Computed values

We ran DFT-r2SCAN on monoclinic CsTiTeSe in Cc, #9 (remark: doubtful) and found that its hole mass (harmonic mean over directions) is 4.251 m_e.

When substitutional lead on the antimony site (3-fold site) in trigonal InSb2Se3 in P-3m1, #164 (sublattice concentration 1/12) is calculated with DFT (LDA) (remark: doubtful: it includes the strain energy of another functional's geometry), the substitution energy is 0.28 eV.

When Rh2Pd3 in R-3m is calculated with PET-OMat-S (machine-learned potential) (remark: without LO-TO splitting), the top optical phonon is 231 cm⁻¹.

When α-La2WO6 is calculated with DFT-HSE06, the energy of formation is -3.10 eV per atom. In the lab, La2WO6 (phase not stated) shows a formation enthalpy of -2807 kJ/mol.